Calculated properties

a-InGaZnO₄ at a low density of 5.53 g/cm³, O atom (bonded to 1 In, 1 Ga and 2 Zn; 2.57 Å from the defect) at an O vacancy (charge 0; the missing O was bonded to 3 In and 1 Zn; nearest metals In at 1.7 Å, Zn at 2.0 Å, In at 2.5 Å, In at 2.9 Å and In at 2.9 Å); LAK on r2SCAN geometries (remark: such values missed their lab check; a learned potential made the glass); quadrupole coupling C_Q of ¹⁷O -2.87 MHz